First-principles data

HSE run on unsaturated bond on a Ga atom bonded to three N atoms, close to the interface of SiO2 on the polar faces of GaN, 0.7 Å into the GaN from interface 1, the Ga face, (0001), of GaN against SiO2, total charge 0, reaction: Ga• + H2S → Ga-SH + H (remark: one path at one site in one model; the dangling bond's spin starts on another atom; a route with other bond changes is lower; the released atom ends up bonded, not free; not checked against measurements) finished: activation energy of the forward reaction = 1.58 eV, energy of the transition state relative to the final state = 0.97 eV
r²SCAN run on germanium dangling bond back-bonded to three oxygen atoms near the interface of GeO2 with Ge(001), 3.7 Å into the amorphous GeO2 from interface 2, total charge 0, reaction: Ge• + H2O → Ge-OH + H (remark: one path at one site in one model; the released atom ends up bonded, not free; the reactants have a lower arrangement; not checked against measurements) finished: activation energy of the forward reaction = 1.64 eV, energy of reaction (final minus initial state) = 0.07 eV
HISS run on regular Si-O bond near the interface of SiO2 on Si0.75Ge0.25(001) strained to Si, 0.8 Å into the amorphous SiO2 from interface 1, total charge 0, reaction: Si-O + HF → Si-F + H-O (remark: one path at one site in one model; not checked against measurements) finished: activation energy of the forward reaction = 1.78 eV, energy of the transition state relative to the final state = 0.40 eV, energy of reaction (final minus initial state) = 1.38 eV
r²SCAN run on oxygen vacancy near the interface of a HfO2/SiO2 bilayer on (001)-oriented Si0.75Ge0.25 strained to the lattice parameter of Si, 2.6 Å into the amorphous SiO2 from interface 1, the upper (001) face of Si0.75Ge0.25 against SiO2, total charge 0, reaction: among the atoms of Si-Si + HF, a step that breaks F-H and forms Hf-O, O-Hf, Si-H and Si-F (remark: one path at one site in one model; a more direct path may be much lower; the reactants have a lower arrangement; not checked against measurements) finished: activation energy of the forward reaction = 0.70 eV
HSE run on unbroken Si–Si bond near the interface of SiO2 with relaxed Si0.25Ge0.75(001), 0.7 Å into the Si0.25Ge0.75 from interface 2, total charge 0, reaction: Si-Si + HF → Si-F + H-Si (remark: one path at one site in one model; not checked against measurements) finished: activation energy of the forward reaction = 1.84 eV, energy of the transition state relative to the final state = 1.78 eV, energy of reaction (final minus initial state) = 0.05 eV
RPBE run on trivalent silicon center bonded to two Si and one O near the interface of (001) silicon with a SiO2 interlayer capped by HfO2 (model 2), 0.5 Å into the Si from interface 1, the upper (001) face of Si against SiO2, total charge 0, reaction: Si• + H2O → Si-OH + H (remark: one path at one site in one model; the released atom ends up bonded, not free; not checked against measurements) finished: activation energy of the forward reaction = 0.43 eV, energy of the transition state relative to the final state = 1.82 eV, energy of reaction (final minus initial state) = -1.39 eV